Simulation summary

We ran r2SCAN+rVV10, against HSE06's band edges on Tl substituting for Pb in tetragonal CsPb2Br5 and found that its dopant's acceptor transition level relative to the VBM is 1.16 eV and its depth of the defect's deepest level from the nearer band edge is 1.16 eV.
When P substituting for S in MgAu2S2 in P4_12_12 is calculated with r2SCAN, against HSE06's band edges, the dopant's acceptor transition level relative to the VBM is 0.75 eV and the depth of the defect's deepest level from the nearer band edge is 0.75 eV.
We ran r2SCAN+rVV10, against HSE06's band edges on S on Cl's site in KGeCl3 in Pna21 and found that its dopant's acceptor transition level relative to the VBM is 0.89 eV and its depth of the defect's deepest level from the nearer band edge is 0.89 eV.